## ferroelectric LiNbO3 (R3c, No. 161)
SevenNet-l3i5 (machine-learned potential) results
energy relative to the P4mm structure: -57.77 meV/atom